{"formula": "amorphous SiO2 with 4.1 OH per nm²", "case": "diethylzinc adsorbed on a full inhibitor layer of (dimethylamino)trimethylsilane (bound by SiMe3(NMe2) + H* → SiC3H9* + C2H7N; 2.8 per nm²), less one molecule per cell,, 1.45 nm² cell", "xc": "transition-state theory on HSE06-D3(BJ)//r2SCAN+rVV10", "remark": "not checked against measurements; one patch of a glass that a learned potential made; the slab has a lower form; with estimated vibrations", "Arrhenius activation energy of molecular desorption (250 °C) [eV]": 0.66, "log10 of the rate constant of molecular desorption in s⁻¹ (150 °C)": 9.1, "log10 of the rate constant of molecular desorption in s⁻¹ (250 °C)": 10.6, "log10 of the rate constant of molecular desorption in s⁻¹ (350 °C)": 11.6}